With r2SCAN meta-GGA, we obtain for Li2ZnGe (space group F-43m) a shear modulus of 49 GPa and a Young's modulus of 114 GPa.
Calculations on NaV2F6 (space group C2/m) with r2SCAN meta-GGA (remark: the magnetic order is undecided) yield a largest atomic moment of 1.88 μB, a magnetisation of 0.51 T and a lead of parallel spins over the best other order of 0.0 meV per magnetic atom.
With r2SCAN+U, we obtain for LiV4O8 (space group Pm) a largest atomic moment of 1.39 μB, a magnetisation of 0.43 T and a lead of parallel spins over the best other order of 3 meV per magnetic atom.
Calculations on SrV2O6 (space group No. 64) (no spin) with r2SCAN+rVV10 yield a density of 3.38 g/cm³ and a cohesive energy of 6.03 eV/atom.
Calculations on MgCdS2 (space group Cmmm) with r2SCAN+rVV10 yield a volume of 24.8 Å³/atom.
With r2SCAN+U, we obtain for MnFe2O2F4 (space group No. 136) a net moment of 0.00 μB/atom.
Calculations on Cs2Se (space group No. 129) with a learned potential, harmonic, on a structure that the potential relaxed and DFT didn't yield a lowest optical phonon at Γ (negative if imaginary) by a learned potential of 30 cm⁻¹, a highest phonon at Γ without the LO shift by a learned potential of 124 cm⁻¹, a lowest phonon among the waves that double the cell (negative if imaginary) by a learned potential of 15 cm⁻¹, a most imaginary phonon (negative, or 0 if there is none) by a learned potential of 0 cm⁻¹, a top of the phonon spectrum by a learned potential of 147 cm⁻¹ and a mean phonon frequency by a learned potential of 66 cm⁻¹.
Calculations on Na2MnSe4 (space group I-42d) with a learned potential, which relaxed it where DFT didn't yield a volume, as a learned potential alone relaxes it of 25.76 Å³ per atom, a formation energy, as a learned potential alone relaxes it of -0.803 eV per atom and an energy above rivals, as a learned potential alone relaxes it of 59 meV per atom.